First-principles data

Si(100)-(2×1):H,NH2 (one of each per dimer, NH2 at the same end of every dimer in a row), band of the bend of NH bonded to two Si (the higher in wavenumber of 2 such; one mode per cell) at the reacting site after the step N-H* + SiMe3(NMe2) → N-SiMe3* + HNMe2, in-plane cell area of 1.2 nm² | rev-vdW-DF2 (remark: the product may have lower forms) | ω_harm 1216 cm^-1
α-cristobalite SiO2(101) with a single-silanol density of 4.9 nm⁻², band of the symmetric Si-O stretch of O bonded to two Si (mixed with the skeletal bend at Si bonded to C and three O; motion of the slab's own bonds; one mode per cell) at the reacting site after the step O-H* + Si(nPr)(OMe)3 → O-Si(nPr)(OMe)2* + MeOH, in-plane cell area of 1.6 nm² | rev-vdW-DF2 (remark: such values missed their lab check in r2SCAN+rVV10; the product may have lower forms; less sure, as it couples to atoms that were held) | ω_harm 735 cm^-1